r2SCAN gives Sc6In2N (space group Fm-3m) a DOS at EF of 0.82 per eV per atom.

r2SCAN predicts that As₂Pd₅Sr₂ (space group P4/mmm, #123) has a DOS at EF of 0.40 per eV per atom.

r2SCAN gives CeNaPu₂S₄ (space group P2/m, #10) a DOS at EF of 0.45 per eV per atom.

r²SCAN+rVV10 gives Bi₄EuHg₂Yb (space group I4mm, #107) a DOS at EF of 0.45 per eV per atom.

r2SCAN predicts that Ag₃Ba₂In₄Pt (space group P4̄m2, #115) has a DOS at EF of 0.55 per eV per atom.

r2SCAN predicts that CuPtW (space group P4/nmm, #129) has a DOS at EF of 0.41 per eV per atom.

r2SCAN gives Ca2Ag3In2 (space group C2/m) a DOS at EF of 0.51 per eV per atom.

r2SCAN gives ZrIrGe2 (space group Immm) a DOS at EF of 0.32 per eV per atom.

r2SCAN gives Co₅Ni₆Pt (space group Cmmm, #65) a DOS at EF of 0.71 per eV per atom.

r²SCAN+rVV10 gives GeInSr₂Te₅ (space group Cmc2₁, #36) a DOS at EF of 0.31 per eV per atom.

r2SCAN predicts that Hf3Co2NiGa3 (space group P-62m) has a DOS at EF of 0.52 per eV per atom.

r2SCAN gives Mg₂Sn₂SrZn₂ (space group R3̄m, #166) a DOS at EF of 0.18 per eV per atom.

r2SCAN predicts that Co₃MnNb₂ (space group R3̄m, #166) has a DOS at EF of 0.94 per eV per atom.

r2SCAN predicts that Sn₃Sr₂Zn (space group Cm, #8) has a DOS at EF of 0.27 per eV per atom.

r2SCAN gives Hf₂N₆YZr₃ (space group C2/m, #12) a DOS at EF of 0.30 per eV per atom.

r2SCAN gives CrFe₂Mn (space group P4mm, #99) a DOS at EF of 0.61 per eV per atom.